First-principles data

crystal  space group  functional  computed band gap [eV]
PbZr3O  Cmcm  r2SCAN meta-GGA  0.00